When rhombohedral SrCa2Ga4O9 (R32, rhombohedral) (using the SrCa2In4O9 cell parameters) is calculated with DFT-PBEsol, the m_e* is 0.25 m0. When rhombohedral SiGe4 (R-3m, rhombohedral) is calculated with mBJ (remark: doubtful), the m_e* is 0.10 m0. When rhombohedral Li7NbO6 (R3, rhombohedral) ((11-20) in-plane biaxial strain of +1%) is calculated with DFT-PBEsol (remark: doubtful), the m_e* is 2.54 m0. When orthorhombic CdPbO2 (Pmm2, orthorhombic) (pressure: 8 GPa) is calculated with DFT (LDA), the m_e* is 0.39 m0.